DFT results

BaCu₂O₂ (I4₁/amd, #141), phosphorus on the oxygen site, site fraction 1/12 by DFT (PBEsol) (remark: doubtful: it relaxed to a cell whose proportions differ from the given one's by over 8%) -> net spin magnetization integrated over the cell 1 μB, maximum local spin moment 0.180 μB
InKTe₂ (I4/mcm, #140), neutral tellurium on the indium site, calculated in a cell of 32 atoms by PBEsol+D3(BJ) -> net spin magnetization integrated over the cell 1 μB, maximum local spin moment 0.339 μB
La₂N₆P₂Sr (P1̄, #2), neutral vacancy on the nitrogen sublattice (site 3 of 3), calculated in a cell of 33 atoms by r2SCAN meta-GGA -> net spin magnetization integrated over the cell 1 μB, maximum local spin moment 0.129 μB
CsRb3Cd2Sn2 (Pm), neutral Rb vacancy (site 1 of 3), 32-atom cell by TM (remark: doubtful: the moment doesn't fit the electron count, so bands are partly filled on this k-mesh) -> net spin magnetization integrated over the cell 0.750 μB, maximum local spin moment 0.121 μB